First-principles data

r²SCAN run on O vacancy close to the Si(001)/Si4O5N2 interface, 4.7 Å into the a-Si4O5N2 layer from interface 1, bonded to 2 Si, EF at EV(Si), reference: O2 molecules (remark: one site in one model; the defect moves or rebonds away from this site; probably a metastable form; not converged with the cell's size; not checked against measurements) finished: formation energy (charge +2) = 6.98 eV